Computed values

Compound  System  Functional  Remark  Result
bare Cu(111) slab  Br atom (bonded to Al, and to 3 Cu of the surface) of intact adsorbed AlBr3, at a coverage of 1.14/nm²  RPBE ΔSCF on r²SCAN+rVV10 geometries  not checked against measurements  core-level Br 3d5/2 binding-energy shift (relative to Br bonded to Al in gaseous AlBr3, after adding the adsorbate-free surface's work function) -2.67 eV
hydroxylated α-Al2O3(0001) termination with 15.3 μ-OH/nm²  Br atom (bonded to B; accepting 2 H bonds from O; one of 3 alike) of intact adsorbed BBr3, at a coverage of 0.73/nm²  PBEsol ΔSCF on r²SCAN+rVV10 geometries  not checked against measurements; a bond of the surface opens  core-level Br 3d5/2 binding-energy shift (relative to Br bonded to B in gaseous BBr3) -3.10 eV